First-principles data

With rev-vdW-DF2, we obtain for the reaction H2O* + O* → 2 OH* on Mo/N-terminated β-Mo2N(001) (remark: not checked against measurements) a reaction energy (each species adsorbed separately) of -0.31 eV.